Simulation summary

GaN (wurtzite), Y content 33.3% of cation sites, (0001) film, +1% biaxial strain, one Ga32Y16N48 SQS by LDA (remark: not checked against measurements) -> k_t² 13.7 %
the reaction RuH2(PF3)4(g) + Al(CH3)3(g) → RuAl(s) + 4 PF3(g) + 1/2 C2H6(g) + 2 CH4(g) by rev-vdW-DF2 (remark: this method missed its lab check, putting depositions too far uphill) -> electronic reaction energy ΔEr -0.78 eV, Gibbs reaction energy at 200 °C, all gases at 1 bar each -3.71 eV, Gibbs reaction energy at 300 °C, all gases at 1 bar each -4.30 eV, Gibbs reaction energy at 400 °C, all gases at 1 bar each -4.88 eV
wurtzite zinc monoxide (P6_3mc), point defect V_{Zn}, charge 0, spin 1, about Cs symmetry, nucleus: Zn with 4 O at 1.93 to 2.01 Å, 2.01 Å from the atom with the most spin, mean of 2 alike by HSE06 (remark: the isotropic part lacks core polarization) -> ⁶⁷Zn A-tensor principal value closest to zero -6.88 MHz, ⁶⁷Zn principal hyperfine coupling constant (intermediate in magnitude) -9.95 MHz, principal component of A(⁶⁷Zn) with the largest absolute value -10.3 MHz
amorphous HfO2 with 6.7 OH groups/nm², Si atom (in Cl5Si2; bonded to 3 Cl and Si) of reacted Si2Cl6 (split into Cl5Si2 (on O) and Cl (with no bond to the surface)), adsorbate coverage of 0.84 per nm² by r2SCAN ΔSCF on r2SCAN+rVV10 geometries (remark: its lab check passed, but had no case like this; one small patch, and a learned potential made the glass; other products may be lower) -> Si 2p3/2 core-level binding energy (CLBE, from the surface's pre-adsorption vacuum level, aligned to one measured peak) 107.44 eV
unsupported 6-cation-layer Hf0.5Zr0.5O2 (100) slab cleaved from the monoclinic P21/c phase, Hf planes alternating with Zr planes, NH3 coverage: 2 per 27 Å² cell on each face by r2SCAN+rVV10 (remark: not checked against measurements) -> layer-averaged cation Bader charge (cation layer 1 from the surface, mean of top and bottom) 2.60 e, layer-averaged cation Bader charge (cation layer 2 from the surface, mean of top and bottom) 2.66 e, layer-averaged cation Bader charge (cation layer 3 from the surface, mean of top and bottom) 2.66 e
tetragonal tantalum trialuminide (I4/mmm), D0₂₂ phase by r2SCAN -> Bader charge of Ta (on the site beside 12 Al) -1.48 e, Bader charge of Al (on the site beside 4 Ta and 8 Al) 0.59 e
amorphous In-Ga-Zn oxide (In:Ga:Zn = 2:1:1), In atom (bonded to 5 O; 3.91 Å from the defect) at interstitial H (charge -1; as a hydroxyl; nearest metals Zn at 2.1 Å, Zn at 2.3 Å, Ga at 2.3 Å, In at 2.7 Å and In at 3.0 Å) by LAK on r2SCAN geometries (remark: such values missed their lab check, which had only other elements; a learned potential made the glass; it may ionize in a larger cell; metals trap two of the electrons, and in HSE06 such forms are almost never as stable as charge +1) -> ¹¹⁵In quadrupole coupling C_Q (eQV_zz/h) 218 MHz
CH3CH2I(ads) → C2H5(ads) + I(ads) on the Co(0001) surface by RPBE//rev-vdW-DF2 (remark: the barrier may be too low, as DFT didn't follow the whole path) -> activation energy from the adsorbed reactant 0.30 eV, ETS − E(gas-phase reactant) 0.15 eV